Computed values

Q: What does r2SCAN give for Ti12CuGa3 [P4/mmm]?
A: The number of electrons in occupied 4p states per Ga atom is 2.8 and the occupied Ga 4p band center relative to the Fermi level is -2.60 eV.

Task: estimate the r2SCAN result for Ni4Pd4Pt [I4/mmm].
Answer: E_form 0.00 eV per atom

Q: What does r2SCAN give for TiTa2Mn [P4/mmm] (remark: metallic, and in good metals electrons carry most of the heat)?
A: The bulk modulus divided by modulus of rigidity is 2.24, the P-wave velocity VP is 4.99 km/s, the shear wave velocity is 2.64 km/s, the vm is 2.95 km/s, the Debye characteristic temperature is 350 K and the κph,min is 0.91 W/m-K.

Task: estimate the r2SCAN result for Zr2VPd9 [P4/mmm].
Answer: closest Pd–Pd contact distance 2.77 Å, distance between the nearest vanadium and palladium atoms 2.77 Å and distance between the nearest zirconium and palladium atoms 2.80 Å

Q: What does r²SCAN+U give for TlMn(BO3)2 [P-1]?
A: The DOS effective mass md* of the conduction band is 6.3 m_0, the effective density of states at the conduction band edge at 300 K is 4e+20 cm^-3, the energy offset of the next same-spin conduction band is 0.79 eV, the hole effective mass is 4.1 m_0, the effective hole mass for density of states calculations is 5.7 m_0 and the effective valence band density of states (300 K) is 3.4e+20 cm^-3.

Q: What does r2SCAN give for MgRh6Ge3P [P-6m2]?
A: The mean ε2 over 800–2500 nm (interband only, no Drude term) is 31.

Task: estimate the r²SCAN+rVV10 result for C5H11F3N2 [P-1].
Answer: C45 -1.0 GPa, C46 -1.1 GPa and C56 -0.6 GPa

Q: What does r2SCAN give for Rh4Pd [Immm]?
A: The E_form is 0.05 eV per atom.

Task: estimate the HSE06 result for Th2SbON [I-4m2].
Answer: theoretical Eg (direct) 1.02 eV, theoretical band gap with SOC 0.71 eV and theoretical direct band gap with SOC 0.71 eV

Task: estimate the r2SCAN result for Ba3Pt3Ga [C2/m].
Answer: EFG tensor eigenvalue Vzz for Ga 6.82 ×10²¹ V/m², quadrupole asymmetry parameter for gallium 0.35, magnitude of the Ga quadrupole coupling constant 28.2 MHz and highest-frequency Ga NQR line 14.4 MHz

Task: estimate the r2SCAN result for SrRh4Si3 [P4/mmm].
Answer: electronic density of states at the Fermi level N(EF) 0.34 per eV per atom

Task: estimate the r2SCAN result for AgAl [Pmmn].
Answer: real part of the dielectric constant at a wavelength of 633 nm -18 and dielectric loss factor ε″ at 633 nm wavelength 28